Computed values

As8Ba11SiSn (space group Iba2, no. 45) / r²SCAN+rVV10 / density 5.20 g/cm3 / energy relative to the most stable decomposition products 108 meV per atom / cohesive energy per atom 3.88 eV per atom
CHfN3NbTaTi (space group Pmmm, no. 47) / DFT-r2SCAN / density 10.64 g/cm3 / cohesive energy per atom 7.28 eV per atom / electronic density of states at the Fermi level N(E_F) 0.40 per eV per atom
barite-type CaSO4 (space group Pnma) / r²SCAN+rVV10 / density 3.27 g/cm3 / energy relative to the most stable decomposition products 34 meV per atom / cohesive energy per atom 5.19 eV per atom [measured: CaSO4 (Cmcm): cohesive energy 2887.8 kJ/mol (298.15 K, enthalpy of atomisation at 298 K); CaSO4 (anhydrite, Cmcm): density 2.963 g/cm³ (calculated from X-ray cell)]
Bi2Ge4Se7 (space group Cm, no. 8) / r²SCAN+D4 / density 6.33 g/cm3 / energy relative to the most stable decomposition products 38 meV per atom
Pt5Te6 (space group R-3m, no. 166) / r²SCAN+rVV10 / density 11.20 g/cm3 / energy relative to the most stable decomposition products 1 meV per atom / cohesive energy per atom 4.54 eV per atom / electronic density of states at the Fermi level N(E_F) 0.35 per eV per atom
B6C6LiMgNa2 (space group P312, no. 149) / DFT-r2SCAN / density 2.32 g/cm3 / energy relative to the most stable decomposition products 54 meV per atom / cohesive energy per atom 5.70 eV per atom / electronic density of states at the Fermi level N(E_F) 0.18 per eV per atom
In4NiSr (space group Cmcm, no. 63) / DFT-r2SCAN / density 7.13 g/cm3 / energy relative to the most stable decomposition products 16 meV per atom / cohesive energy per atom 3.07 eV per atom / electronic density of states at the Fermi level N(E_F) 0.37 per eV per atom
Al2CuNaTe4 (space group C2/m, no. 12) / r²SCAN+rVV10 / density 4.51 g/cm3 / energy relative to the most stable decomposition products 70 meV per atom / cohesive energy per atom 3.38 eV per atom
GeMg (space group Cmcm, no. 63) / DFT-r2SCAN / density 3.54 g/cm3 / energy relative to the most stable decomposition products 245 meV per atom / cohesive energy per atom 2.81 eV per atom / electronic density of states at the Fermi level N(E_F) 0.18 per eV per atom
As2Ga3NaSe2Zn (space group P3m1, no. 156) / DFT-r2SCAN / density 4.85 g/cm3 / energy relative to the most stable decomposition products 24 meV per atom / cohesive energy per atom 3.10 eV per atom
BaCl6Zr (space group R-3, no. 148) / r²SCAN+rVV10 / density 3.09 g/cm3 / energy relative to the most stable decomposition products 41 meV per atom / cohesive energy per atom 4.47 eV per atom [measured: BaCl6Zr (phase not stated): density 3.15 g/cm³ (298 K)]
Cu2Hg3SiS6 (space group P212121) / DFT-r2SCAN / density 6.02 g/cm3 / energy relative to the most stable decomposition products 65 meV per atom / cohesive energy per atom 2.97 eV per atom
nickel bromate (Ni(BrO3)2) (space group P3, no. 143) / r²SCAN+U / density 4.16 g/cm3 / energy relative to the most stable decomposition products 88 meV per atom
Al2AsIr2O6SbSr4 (space group P4mm, no. 99) / DFT-r2SCAN / density 7.19 g/cm3 / energy relative to the most stable decomposition products 62 meV per atom / cohesive energy per atom 5.54 eV per atom / electronic density of states at the Fermi level N(E_F) 0.20 per eV per atom
Zn2Ge5N8 (space group P-42m) / DFT-r2SCAN / density 5.82 g/cm3 / energy relative to the most stable decomposition products 101 meV per atom / cohesive energy per atom 4.20 eV per atom
Cs2MgCd2Te4 (space group Pnma) / r²SCAN+rVV10 / density 4.96 g/cm3 / energy relative to the most stable decomposition products 17 meV per atom / cohesive energy per atom 2.76 eV per atom
chalcopyrite magnesium germanium phosphide / r²SCAN+rVV10 / density 3.02 g/cm3 / energy relative to the most stable decomposition products 12 meV per atom / cohesive energy per atom 3.64 eV per atom [measured: MgGeP2 (sphalerite, F-43m): density 2.92 g/cm³ (298 K, X-ray)]
B3C5Li4 (space group P63/mmc, no. 194) / DFT-r2SCAN / density 2.28 g/cm3 / energy relative to the most stable decomposition products 25 meV per atom / cohesive energy per atom 5.57 eV per atom / electronic density of states at the Fermi level N(E_F) 0.06 per eV per atom
MoTcN (space group P4/nmm) / DFT-PBEsol / density 10.09 g/cm3 / energy relative to the most stable decomposition products 128 meV per atom / electronic density of states at the Fermi level N(E_F) 0.68 per eV per atom
rock salt GeTh / DFT-r2SCAN / density 8.95 g/cm3 / energy relative to the most stable decomposition products -153 meV per atom / cohesive energy per atom 5.82 eV per atom / electronic density of states at the Fermi level N(E_F) 0.24 per eV per atom [measured: density 9.15 g/cm³ (NaCl type, pycnometry)]
O14Si4SrTa2 (space group Amm2, no. 38) / DFT-r2SCAN / density 4.01 g/cm3 / energy relative to the most stable decomposition products 47 meV per atom / cohesive energy per atom 6.72 eV per atom
BeHfLu2Mg2O12Ti2 (space group I41/acd, no. 142) / DFT-r2SCAN / density 6.63 g/cm3 / energy relative to the most stable decomposition products 121 meV per atom / cohesive energy per atom 6.63 eV per atom
GaMn2Os (space group F-43m, no. 216) / OFR2 / density 12.01 g/cm3 / electronic density of states at the Fermi level N(E_F) 0.90 per eV per atom
Be2MnPt2 (space group Immm, no. 71) / DFT-r2SCAN / density 12.06 g/cm3 / energy relative to the most stable decomposition products 115 meV per atom / cohesive energy per atom 5.02 eV per atom / electronic density of states at the Fermi level N(E_F) 0.29 per eV per atom